DFT results

| Formula | Symmetry | Method | Remark | E_form [eV per atom] | expt. |
|---|---|---|---|---|---|
| K4HCl3 | Pm-3m | DFT (r2SCAN) | doubtful: it includes the strain energy of another functional's geometry | -1.73 | - |
| Na3LiH4 | Pm-3m | DFT-PBE | - | -0.21 | - |
| CsHgBr3 | Pm-3m | PET-OMat-S (machine-learned potential) | - | -1.12 | - |
| Ir2CS | P63/mmc | PET-OMat-S (machine-learned potential) | - | 0.69 | - |
| NiCu2Al | F-43m | DFT-PBE | doubtful: it includes the strain energy of another functional's geometry | -0.25 | - |
| ZrNbC | R3m | DFT (LDA) | - | -0.58 | - |
| ZrNbCN | P3m1 | SevenNet-l3i5 (machine-learned potential) | - | -1.05 | - |
| LiGaAs | P63/mmc | DFT-PBE | doubtful: it includes the strain energy of another functional's geometry | -0.32 | - |
| HfZrTiN3 | I4mm | PET-OMat-S (machine-learned potential) | - | -1.78 | - |
| TiMoC | P3m1 | PET-OMat-S (machine-learned potential) | - | -0.52 | - |
| NiWMoAl | F-43m | DFT-PBEsol | - | 0.08 | - |
| Hf2NbC2N | I4mm | DFT (LDA) | doubtful: it includes the strain energy of another functional's geometry | -1.34 | - |
| WNb3 | P4/mmm | MACE-MPA-0 (machine-learned potential) | - | -0.01 | - |
| WMo5Pt2 | P-4m2 | r²SCAN+rVV10 | doubtful: it includes the strain energy of another functional's geometry | -0.09 | - |
| indium(I) iodide (InI) | P63/mmc | DFT-PBEsol | - | -0.53 | InI (Cmcm): formation enthalpy -27.8 kcal/mol (298 K) |
| InGa3P4 | P-4m2 | r²SCAN+D3(BJ) | doubtful: it includes the strain energy of another functional's geometry | -0.45 | - |
| ZrCoP | F-43m | DFT (LDA) | - | -1.12 | - |
| lithium bifluoride (LiHF2) | R-3m | DFT-PBEsol | - | -2.38 | formation enthalpy -225.22 kcal/mol (298 K) |
| GaInP2 | P3m1 | DFT-PBEsol | - | -0.26 | - |
| RuTi2C2N | P-3m1 | DFT-PBE | doubtful: it includes the strain energy of another functional's geometry | -0.61 | - |
| HfPtSi | F-43m | SevenNet-l3i5 (machine-learned potential) | - | -1.01 | - |
| TiZrC2 | I41/amd | PW91 | doubtful: it includes the strain energy of another functional's geometry | -0.89 | - |
| WSiC2 | P63mc | DFT-PBE | doubtful: it includes the strain energy of another functional's geometry | 0.28 | - |
| Ti2ZrC3 | I4/mmm | DFT-PBEsol | - | -0.84 | - |